1. Mg$_7$Hg$_4$ (Ibam): DFT (r2SCAN) net magnetic moment 0.00 μB/atom
2. Tm$_3$Ga$_2$Ge$_3$ (Cmcm): DFT (r2SCAN) (remark: 4f moments left out) net magnetic moment 0.00 μB/atom
3. SrSiP$_2$ (I4/mcm): HSE06+D3 net magnetic moment 0.00 μB/atom
4. Na$_2$Te (Fm$\bar{3}$m): DFT (r2SCAN) net magnetic moment 0.00 μB/atom
5. YbNiAl (P$\bar{6}$2m): DFT (r2SCAN) net magnetic moment 0.00 μB/atom
6. NaLaTiO4 (P4/nmm): DFT (r2SCAN) net magnetic moment 0.00 μB/atom
7. Pr$_4$O$_5$Se (Cm): DFT (r2SCAN) (remark: 4f moments left out) net magnetic moment 0.00 μB/atom
8. YAgAl$_3$ (I$\bar{4}$m2): DFT (r2SCAN) net magnetic moment 0.00 μB/atom
9. CeTaN$_3$ (P4mm): DFT (r2SCAN) net magnetic moment 0.00 μB/atom
10. Ti$_3$SnC$_2$ (R3m): DFT (r2SCAN) net magnetic moment 0.00 μB/atom
11. Ti$_3$InB$_4$ (P$\bar{6}$m2): DFT (r2SCAN) net magnetic moment 0.00 μB/atom
12. LiTc$_3$Pt$_2$ (P$\bar{6}$m2): DFT (r2SCAN) net magnetic moment 0.00 μB/atom
13. Na$_4$Tl$_{15}$Te$_{20}$ (C2): r2SCAN+rVV10 net magnetic moment 0.00 μB/atom
14. CrB-type SrSi (Cmcm): rev-vdW-DF2 net magnetic moment 0.00 μB/atom
15. BaAl$_2$O$_4$ (R3): DFT (r2SCAN) net magnetic moment 0.00 μB/atom
16. Hf$_5$SiBi$_3$ (P6$_3$/mcm): r2SCAN+rVV10 net magnetic moment 0.00 μB/atom